Computed values

r²SCAN run on W2NiAl3 intermetallic [R-3m, No. 166] finished: formation energy from the elements = -0.3 eV/atom
PET-OMAD-S (machine-learned potential) run on Cu2Sn3GeTe6 [C2/m, No. 12] finished: shear modulus (VRH average) = 24.38 GPa, isotropic Young's modulus in the Voigt–Reuss–Hill (VRH) scheme = 63.97 GPa, Poisson's ratio from the Hill-averaged bulk and shear moduli = 0.312, longitudinal wave speed c_L in a polycrystal = 3.529 km/s, polycrystalline shear wave velocity = 1.846 km/s, θ_D^el = 208.7 K
HSE run on zincblende CdS, under +2.25% shear between [110] and [001] finished: calculated E_g = 2.0 eV [observed: unstrained CdS (cubic, F-43m): band gap 2.41 eV]
HSE06+D3 run on C4H4Cl2 [P-1, No. 2], pressurized to 4.5 GPa finished: lattice constant a = 3.692 Å, b-axis lattice constant = 5.085 Å, cell parameter along the c axis = 11.50 Å, mass density = 1.911 g/cm³, average nearest-neighbor distance = 1.203 Å, shortest H nearest-neighbour distance = 1.077 Å